Computed values

Calculations on ordered Ta$_{0.25}$Nb$_{0.75}$B in Pm$\bar{3}$m with LAK (remark: doubtful: it includes the strain energy of another functional's geometry) yield an energy of mixing from TaB and NbB in the Fm-3m structure of 0.823 meV/atom.
Calculations on stannite-type Cu$_2$HgSnSe$_4$ with BEEF-vdW (remark: doubtful: it includes the strain energy of another functional's geometry) yield a formation energy of -0.23 eV/atom.
With r²SCAN+SOC, we obtain for the (110) surface of Zr$_3$AlN in Cmcm (6.4 Å film) (remark: doubtful: it includes the strain energy of another functional's geometry) a surface energy of 2.13 J/m2.
Calculations on S substituting for O (site 4 of 4) in La3InO6 in Cmc21 (1 in 24) with HSE yield a substitution energy of 2.36 eV.
With mBEEF, we obtain for LaAlOSe$_2$ in C2/m (remark: doubtful: it includes the strain energy of another functional's geometry) a formation energy of -2.19 eV/atom.
With LDA, we obtain for a neutral As monovacancy (site 2 of 3) in ordered In$_{0.125}$Al$_{0.875}$P$_{0.625}$As$_{0.375}$ in Cm (32-atom cell) (remark: doubtful) a net spin moment of the cell of 0.001 μB and a largest spin moment on one atom of 0.000 μB.
Calculations on KICl$_2$ in C2/c with sX-LDA yield a calculated band gap of 2.90 eV.
Calculations on Ga$_4$B$_2$N$_4$AsP in Cm with HSE yield a bulk modulus of 176 GPa.
With HSE, we obtain for Ga substituting for Si in Cu2ZnSiS4 in Pc (1 in 4) a calculated widest gap near the Fermi level of 2.887 eV and a calculated gap between filled and empty levels of 0.000 eV. Experimentally, undoped Cu2ZnSiS4 (α, orthorhombic) has a band gap of 3.04 eV.
Calculations on the (110) surface of Nb5S2 in I4/mmm (7.1 Å film) with r²SCAN yield a work function of 4.05 eV.
Calculations on Rh5Pt7 in C2/m with HSEsol yield a density of states within about 0.4 eV of the Fermi level of 1.119 states/eV per atom.
With r²SCAN+rVV10, we obtain for Ge incorporated on the Bi sublattice (site 1 of 2) in La$_4$Bi$_3$Te in I4/mmm (1 in 12) a substitution energy of 0.50 eV.
With r²SCAN+SOC, we obtain for a neutral S monovacancy (next to 1 Bi and 5 Sr) in Sr$_3$BiS$_4$ in I4/mmm (32-atom cell, from the pure elements) (remark: doubtful: it includes the strain energy of another functional's geometry) a formation energy of 3.30 eV.
Calculations on LiGaMn$_2$O$_6$ in R3 with GGA-PBEsol yield a largest spin moment on one atom of 2.534 μB.
With HISS, we obtain for half-Heusler YbPtSb a density of states within about 0.4 eV of the Fermi level of 0.794 states/eV per atom.
Calculations on a neutral Cu interstitial defect in Fr$_2$AgF$_6$ in Fm$\bar{3}$m (36-atom cell) with HSE (remark: doubtful: the cells may be in different spin or electronic states, so their differences needn't come from the stated change) yield a net spin moment of the cell of 2.999 μB.
With GGA-PBEsol, we obtain for the (11-20) surface of Er2O2Se in P-3m1 (3.7 Å film) a surface energy of 0.88 J/m2.
Calculations on Ge substituting for Pt in L12 CrPt3 in Pm-3m (8.33% Ge) with HSEsol (remark: doubtful: the cells may be in different spin or electronic states, so their differences needn't come from the stated change) yield a density of states within about 0.4 eV of the Fermi level of 0.586 states/eV per atom, a spin polarisation near the Fermi level of 56.75 %, a net spin moment of the cell of 13.08 μB and a largest spin moment on one atom of 3.445 μB.
Calculations on a (010)-oriented film of NbW$_2$Mo (about 9 Å thick (on the ordered crystal's own axes), with Ta for the outermost Mo) with GGA-PBEsol yield a work function of 4.79 eV.
With GGA-PBEsol, we obtain for RhPt2Ni2Al5 in P4/mmm a lowest optical phonon at the zone centre (negative if imaginary) of 54.10 cm⁻¹.
With r²SCAN, we obtain for the (11-20) surface of Rb2LiAlF6 in P-3m1 (5.9 Å film) a calculated smallest direct gap of 6.697 eV.
With HSE, we obtain for a neutral Tl monovacancy in TlSnCl$_3$ in R$\bar{3}$ (30-atom cell, from the pure elements) (remark: doubtful: it includes the strain energy of another functional's geometry) a formation energy of 2.02 eV.
With SevenNet-l3i5 (machine-learned potential), we obtain for LaScPt$_2$O$_8$ in P$\bar{1}$ (remark: doubtful: it relaxed to a cell whose proportions differ from the given one's by over 8%) a transverse speed of sound in a polycrystal of 2.147 km/s and an elastic Debye temperature of 295.9 K.
With HISS, we obtain for ordered Ge$_4$RuAs$_{0.5}$P$_{3.5}$ in P1 (far pair) (remark: doubtful: it includes the strain energy of another functional's geometry) an interaction energy of the pair (negative for attraction) of 0.002 eV.
Calculations on Ni$_6$Co$_8$AlRu in I4/mmm with SOGGA (remark: doubtful: it includes the strain energy of another functional's geometry) yield an energy of mixing from Ni3Co4Al and Ni3Co4Ru in the P4/mmm structure of -9.430 meV/atom.
Calculations on the (100) surface of GaB2P3 in Imm2 (8.4 Å film) with r²SCAN yield an ionization potential of 5.68 eV.
Calculations on ZrSe2I2 in P-1 with vdW-DF yield a hole mass (harmonic mean over directions) of 1.198 m_e.
Calculations on Ni incorporated on the Ga sublattice in rock-salt GaTe in Fm$\bar{3}$m (1 in 16) with HSE yield a density of states within about 0.4 eV of the Fermi level of 0.348 states/eV per atom.
With HSE, we obtain for Ca6PdSb2 in P-62m a density of states within about 0.4 eV of the Fermi level of 0.461 states/eV per atom.
Calculations on CaPtAl$_2$ in R3m with r²SCAN yield a volume of 21.4 Å³/atom.
Calculations on TlNO$_2$ in P3$_1$21 with HSE12s yield a calculated band gap of 3.46 eV.
Calculations on pyrite-type RhO$_2$ with HSE yield a density of states within about 0.4 eV of the Fermi level of 0.572 states/eV per atom.